First-principles data

vdW-DF2 predicts that a (010)-oriented La₅Sn₂Ge surface (space group Pbam) (12.7 Å film) (remark: doubtful: it includes the strain energy of another functional's geometry) has a surface energy of 0.97 J/m2. PET-MAD-S 1.6 (machine-learned potential) predicts that a (11-20)-oriented BaSr₂Ca₄ surface (space group P3m1) (10.0 Å film) has a surface energy of 0.46 J/m2. DFT-PBEsol predicts that a (100)-oriented CeNi₂P₂ surface (space group I4/mmm) (5.8 Å film) has a surface energy of 1.76 J/m2. WC predicts that a (110)-oriented Ti₂MoSb surface (space group P4/mmm) (12.0 Å film) (remark: doubtful: it includes the strain energy of another functional's geometry) has a surface energy of 1.41 J/m2. r²SCAN+D3(BJ) gives a (11-20)-oriented Ca₂LaZn₂Ga₂ surface (space group R-3m) (4.4 Å film) (remark: doubtful: it includes the strain energy of another functional's geometry) a surface energy of 1.07 J/m2. EAM (force field) gives a (10-11)-oriented Co₂Cu₂Al surface (space group R-3m) (8.8 Å film) a surface energy of 1.69 J/m2. SG4 predicts that a (11-20)-oriented Mg₄IrPtAl₂ surface (space group P-6m2) (8.6 Å film) (remark: doubtful: it includes the strain energy of another functional's geometry) has a surface energy of 1.49 J/m2. DFT-r2SCAN predicts that a (100)-oriented HfCo₂Ga₅ surface (space group I4/mmm) (9.8 Å film) has a surface energy of 1.63 J/m2. CHGNet 0.3.0 (machine-learned potential) gives the (001) surface of NiPt (space group I41/amd) (5.7 Å film) a surface energy of 1.48 J/m2. LAK gives a (001)-oriented monoclinic MgWO₄ surface (4.9 Å film) (remark: doubtful: it includes the strain energy of another functional's geometry) a surface energy of 1.00 J/m2. DFT-r2SCAN predicts that a (110)-oriented FeCoPt₄Ni₄ surface (space group P4mm) (3.8 Å film) has a surface energy of 2.21 J/m2. DFT (LDA) gives the (100) surface of Ca6ZnGa (space group I4/mmm) (5.2 Å film) (remark: doubtful: it includes the strain energy of another functional's geometry) a surface energy of 0.62 J/m2. optPBE-vdW predicts that the (11-20) surface of La2PtAl (space group R3m) (9.1 Å film) (remark: doubtful: it includes the strain energy of another functional's geometry) has a surface energy of 1.08 J/m2. MACE-MPA-0 (machine-learned potential) predicts that a (010)-oriented Mo₂N₃ surface (space group Cm) (4.3 Å film) has a surface energy of 1.66 J/m2. DFT-r2SCAN gives a (001)-oriented CaMgPd surface (space group Pnma) (12.6 Å film) a surface energy of 0.91 J/m2. optB88-vdW gives a (110)-oriented MgSc₅Ir₄ surface (space group P4/mmm) (6.6 Å film) (remark: doubtful: it includes the strain energy of another functional's geometry) a surface energy of 1.68 J/m2.